Simulation summary

Within r2SCAN, Y₂Pt₃Si (No. 2) is found to have a calculated density of 11.38 g/cc, an energy above the lowest-energy combination of other phases of 19 meV atom⁻¹, a cohesive energy Ec of 6.27 eV atom⁻¹ and a Fermi-level density of states of 0.38 per eV per atom.
ZrNb2O6 (P42/mnm) was studied in HSE06, where its theoretical Eg (direct) equals 1.15 eV, its calculated density equals 5.70 g/cc and its energy above the lowest-energy combination of other phases equals 84 meV atom⁻¹.
Within r2SCAN, Sr₃Y₂Si₃ (No. 55) is found to have a net magnetic moment μ of 0.00 Bohr magnetons per atom.
Within r2SCAN, tetragonal FeS is found to have a G-modulus of 17 GPa and an E-modulus of 40 GPa.
Ta₄Nb₂Mn₇H₃ (No. 155) was studied in r2SCAN, where its net magnetic moment μ equals 0.00 Bohr magnetons per atom.
Au7P6 (Ibam) (no spin) was studied in r²SCAN+rVV10, where its atomic volume equals 19.2 Å3/atom.
PbFCl-type PrOCl (No. 129) was studied in HSE06 (remark: 4f levels left out), where its theoretical Eg (direct) equals 5.92 eV.
Within the learned potential PET-MAD, at its own relaxed structure and not DFT's, In2Mo2O9 (Pnma) is found to have a mean atomic volume of the MLFF-optimized structure of 17.42 Å3/atom, a MLFF-predicted E_form after MLFF relaxation of -1.939 eV atom⁻¹ and a MLIP energy above competing phases (MLIP-relaxed structures) of 70 meV atom⁻¹.
Within r2SCAN, Ni₂Pd₄Cu₃ (No. 139) (remark: the magnetic order is undecided) is found to have a maximum magnetic moment on an individual atom of 0.89 Bohr magnetons, a μ_0M_s of 0.20 T, a Fermi-level spin polarization magnitude of 50 % and an energy by which FM order is favored over the best competing order of 0.0 meV per magnetic atom.
Within r²SCAN+U, Mg₁₁Ti₄O₁₆ (No. 5) is found to have a calculated density of 3.89 g/cc and an energy above the lowest-energy combination of other phases of 57 meV atom⁻¹.
Within r²SCAN+U, Gd₂Mo₂O₇ (No. 88) is found to have a G-modulus of 90 GPa and an E-modulus of 234 GPa.
SrIn₂ (No. 194) was studied in r2SCAN, where its formation energy from the elements equals -0.62 eV atom⁻¹.
Mg₃Al₃N₅ (No. 1) was studied in DD-RSH-CAM, where its theoretical band gap equals 4.40 eV.
ScSn₂SbS₆ (No. 31) was studied in HSE06+D3, where its net magnetic moment μ equals 0.00 Bohr magnetons per atom.
Within r2SCAN, CaGe₂ (No. 164) is found to have a formation energy from the elements of -0.54 eV atom⁻¹.
Within r²SCAN+U+rVV10, FeAs₂O₄ (No. 135) is found to have a G-modulus of 24.8 GPa and an E-modulus of 66.1 GPa.
Within r2SCAN, LiTaNb2N4 (Pbcn) is found to have a bulk modulus B of 271 GPa.
Within derived from DFT (r²SCAN), Na21CaZr12O35(NO2) (Pm) (start: r²SCAN) is found to have a band gap of the r2SCAN starting point for G0W0 of 2.88 eV.
Rb₅S₄F (No. 140) was studied in r²SCAN+rVV10, where its net magnetic moment μ equals 0.00 Bohr magnetons per atom.
Within r2SCAN, LaHf₄Mo₂ (No. 129) (remark: the magnetic order is undecided) is found to have a maximum magnetic moment on an individual atom of 0.17 Bohr magnetons, a μ_0M_s of 0.01 T and a Fermi-level spin polarization magnitude of 0.00 %.
Within r2SCAN, Sc2IrPt4AlB2 (P4/mbm) is found to have a G-modulus of 89 GPa and an E-modulus of 235 GPa.
CuBS2 (Pna21) was studied in AFQMC on the volume (with the RPA's size correction), where its AFQMC bulk modulus equals 122 GPa, its AFQMC equilibrium volume equals 14.09 Å3/atom and its relative change in cell volume on going from DFT to auxiliary-field QMC equals -0.1 %.
Within r²SCAN+rVV10, Mg₃O₂(SeO₃) (No. 2) is found to have a formation energy from the elements of -2.28 eV atom⁻¹.
The (100) facet of V₂SiS₄ (No. 227) was studied in r2SCAN, where its surface energy equals 0.76 J m⁻².
Pd3AgSe (Pa-3) was studied in PBEsol+DMFT at 600 K with a fixed double counting, where its share of the density of states projected onto magnetic ions at the poorer gap edge in dynamical mean-field theory (0 if there is no gap or a wide band sets it) equals 0.00 %.
Mn₂SiO₄ (No. 148) was studied in r2SCAN, where its calculated density equals 3.57 g/cc, its energy above the lowest-energy combination of other phases equals -20 meV atom⁻¹ and its cohesive energy Ec equals 5.64 eV atom⁻¹. As measured, Mn2SiO4 (olivine, Pnma) has a density of 4.127 g/cm³ (from X-ray cell).
The (102) facet of CaCuN (No. 131) was studied in r2SCAN, where its surface energy equals 1.40 J m⁻².
BaV₃NS₄ (No. 8) was studied in r2SCAN, where its atomic volume equals 19.2 Å3/atom.
WBe2C2 (P63/mmc) was studied in r2SCAN, where its formation energy from the elements equals -0.23 eV atom⁻¹.
In₂Sn₂O₅ (No. 14) was studied in PET-MAD, harmonic, on a structure that the potential relaxed and DFT didn't, where its lowest Γ-point optical phonon frequency from a machine-learned potential (negative if imaginary) equals 13 cm^-1, its ML-potential frequency of the top Gamma-point phonon excluding the LO shift equals 643 cm^-1, its lowest vibrational wavenumber among modes that double the unit cell (machine-learned force field, negative when imaginary) equals 7 cm^-1, its most negative phonon frequency (MLIP, 0 if no imaginary modes) equals 0 cm^-1, its highest phonon frequency from a machine-learned interatomic potential equals 658 cm^-1 and its first moment of the normalised phonon DOS from a machine-learned potential equals 288 cm^-1.
Within r2SCAN, the (331) facet of FrRb₂As (No. 225) (remark: perhaps lowered by a distortion) is found to have a surface energy of 0.22 J m⁻².
Within r2SCAN, Ti₄Ru₃Cu₃ (No. 6) is found to have an atomic volume of 13.7 Å3/atom.